First-principles data

- calcium nitride CaN2 (I4/mmm), (100)-oriented surface, 10.6 Å film: PBE (remark: doubtful: it includes the strain energy of another functional's geometry) surface energy 0.50 J/m2
- α-GeTe, (11-20)-oriented surface, 4.2 Å film: PW91 surface energy 0.18 J/m2
- zirconium niobium molybdenum carbide Zr2NbMoC4 (C2/m), (010)-oriented surface, 4.8 Å film: MACE-MPA-0 (machine-learned potential) surface energy 2.85 J/m2
- CuS2 (Pa-3), (001) surface, 11.5 Å film: LDA surface energy 0.40 J/m2
- rhombohedral In2O3, (0001)-oriented surface, 9.8 Å film: PBE+D3(BJ) surface energy 1.34 J/m2
- trigonal Te, (0001)-oriented surface, 11.9 Å film: PET-OMat-S (machine-learned potential) surface energy 0.33 J/m2
- B11 ZrAg, (001)-oriented surface, 13.1 Å film: PBEsol surface energy 2.49 J/m2
- CuAl2-type CrSb2 (I4/mcm), (101)-oriented surface, 8.6 Å film: CHGNet 0.3.0 (machine-learned potential) surface energy 0.15 J/m2
- Bh CoPt (P-6m2), (11-20)-oriented surface, 9.4 Å film: LDA (remark: doubtful: it includes the strain energy of another functional's geometry) surface energy 2.61 J/m2
- potassium gallium fluoride KGaF4 (I-4m2), (100)-oriented surface, 3.7 Å film: LAK (remark: doubtful: it includes the strain energy of another functional's geometry) surface energy 0.24 J/m2
- Cd5S3Se2 (R3m), (11-20) surface, 8.4 Å film: PBE (remark: doubtful: it includes the strain energy of another functional's geometry) surface energy 0.30 J/m2
- hexagonal delafossite ScCuO2, (11-20)-oriented surface, 6.5 Å film: rigid-ion Morse (force field) surface energy 1.13 J/m2
- zabuyelite (Li2CO3) (C2/c), (001)-oriented surface, 8.7 Å film: PBEsol (remark: doubtful: it includes the strain energy of another functional's geometry) surface energy 0.31 J/m2
- wurtzite HgS (P63mc), (10-10) surface, 14.4 Å film: r²SCAN surface energy 0.21 J/m2
- Tl2VCS (P-6m2), (11-20)-oriented surface, 3.4 Å film: r2SCAN+rVV10 (remark: doubtful: it includes the strain energy of another functional's geometry) surface energy 0.76 J/m2
- high-temperature clinoenstatite (MgSiO3) (C2/c), (001) surface, 5.0 Å film: PBEsol+D3(BJ) (remark: doubtful: it includes the strain energy of another functional's geometry) surface energy 1.43 J/m2